At the DFT-r2SCAN level, Sn diffusion along the coincidence interface of Rh(111) with Si-terminated 3C-SiC(111) (matched at 4:3 surface cells, rotated by 30°, SiC strained by 0.7% and 0.7%) (remark: this method missed its lab check; an idealized interface) shows an energy barrier for migration along [-101] of the pair formed by Sn on a Rh site and a Rh vacancy of 1.77 eV and an energy barrier for migration along [1-21] of the pair formed by Sn on a Rh site and a Rh vacancy of 1.77 eV.